Computed values

Task: estimate the GGA-PBEsol result for Sr<sub>2</sub>ZnO<sub>3</sub>(0 0 1) surface (space group C2/c, no. 15) (17.7 Å film).
Answer: theoretical E<sub>gap</sub> 2.21 eV

Task: estimate the MACE-MPA-0 (machine-learned potential) result for ScInSi2O7 (space group C2).
Answer: enthalpy of formation -2.86 eV/atom

Task: estimate the HSE03 result for Y3Al2S6 (space group C2/m).
Answer: density of electronic states g(E) within roughly 0.4 eV on either side of the Fermi level 0.441 states/eV per atom

Q: What does mTASK give for tantalum-site hafnium (HfTa) in Mg<sub>3</sub>TaPd<sub>4</sub> (space group P4/mmm, no. 123) (1 in 4)?
A: The density of electronic states g(E) within roughly 0.4 eV on either side of the Fermi level is 0.386 states/eV per atom.